First-principles data

Within r2SCAN+rVV10, In_4 on clean MgO(100) (lowest-energy structure found, unreacted with the surface) (remark: this method missed its lab check) is found to have an Eb/n relative to isolated adatoms (positive = attractive) of 1.08 eV, a reaction energy for cluster(N) → cluster(N−1) + isolated adatom, all adsorbed of 2.01 eV, a binding energy per atom relative to free atoms (positive = bound) of 1.97 eV and an energy to split into supported clusters of 2 and 2 atoms of 1.81 eV.
Within rev-vdW-DF2, Pt_3 on clean Ge(100)-p(2×2) with buckled dimers (most stable structure found, including reactions with the surface) (remark: the same calculation in r2SCAN+rVV10 missed its lab check; an atom lies within the surface; it reacts with the surface, and a lower structure may well be missing) is found to have an Eb/n relative to isolated adatoms (positive = attractive) of 0.75 eV and a formation energy per atom with respect to bulk metal of 0.03 eV.
Within rev-vdW-DF2, W ad-cluster of 3 atoms on a freestanding MoS₂ sheet one layer thick, lacking one in 16 of its top S atoms (lowest-energy structure found, unreacted with the surface) (remark: the same calculation in r2SCAN+rVV10 missed its lab check; each separated part has a vacancy of its own; rests on an intact structure that is metastable against reacting with the surface; the flat form isn't level) is found to have an Eb/n relative to isolated adatoms (positive = attractive) of 0.50 eV and a reaction energy for cluster(N) → cluster(N−1) + isolated adatom, all adsorbed of 0.85 eV.
Within r2SCAN+rVV10, Al_n (n = 5) on O-precovered Ru(0001) (¼ ML O in hcp hollows, 2×2 periodicity) (lowest-energy structure found, unreacted with the surface) (remark: this method missed its lab check; a larger cell may hold a lower, longer shape; rests on an intact structure that is metastable against reacting with the surface; the slab's magnetism may be an artefact) is found to have an Eb/n relative to isolated adatoms (positive = attractive) of 0.16 eV, a reaction energy for cluster(N) → cluster(N−1) + isolated adatom, all adsorbed of 0.20 eV, a formation energy per atom with respect to bulk metal of -0.52 eV, a binding energy per atom relative to free atoms (positive = bound) of 4.26 eV and an energy to split into supported clusters of 3 and 2 atoms of 0.49 eV.
Within r2SCAN+rVV10, a 3-atom Mo cluster on TiN(111), with a full layer of O in the places of the next N (lowest form found, unreacted with the surface) (remark: this method missed its lab check; an idealized termination) is found to have an Eb/n relative to isolated adatoms (positive = attractive) of 0.40 eV, a reaction energy for cluster(N) → cluster(N−1) + isolated adatom, all adsorbed of 0.90 eV, a formation energy per atom with respect to bulk metal of 2.94 eV and a binding energy per atom relative to free atoms (positive = bound) of 3.05 eV.
a supported Ti_2 cluster on bare θ-TaN(0001), Ta-terminated (lowest-energy structure found, unreacted with the surface) was studied in r2SCAN+rVV10 (remark: this method missed its lab check; the program warned about an electronic state; the slab's magnetism may be an artefact), where its Eb/n relative to isolated adatoms (positive = attractive) equals -0.27 eV, its reaction energy for cluster(N) → cluster(N−1) + isolated adatom, all adsorbed equals -0.55 eV, its formation energy per atom with respect to bulk metal equals -0.08 eV and its binding energy per atom relative to free atoms (positive = bound) equals 4.96 eV.
a cluster of 2 tungsten atoms on the (100) face of silicon (2×1 reconstruction), with one OH and one H coadsorbed on every dimer and all OH lined up on one side of the row (most stable structure found, including reactions with the surface) was studied in PBEsol (remark: the same calculation in r2SCAN+rVV10 missed its lab check; an atom lies within the surface; it reacts with the surface, and a lower structure may well be missing), where its Eb/n relative to isolated adatoms (positive = attractive) equals 0.25 eV, its formation energy per atom with respect to bulk metal equals 3.18 eV and its binding energy per atom relative to free atoms (positive = bound) equals 5.96 eV.
Ru_4 cluster on 1L-WS₂ (lowest-energy structure found, unreacted with the surface) was studied in PBEsol (remark: the same calculation in r2SCAN+rVV10 missed its lab check), where its Eb/n relative to isolated adatoms (positive = attractive) equals 1.37 eV, its reaction energy for cluster(N) → cluster(N−1) + isolated adatom, all adsorbed equals 2.11 eV, its formation energy per atom with respect to bulk metal equals 2.94 eV and its binding energy per atom relative to free atoms (positive = bound) equals 4.83 eV.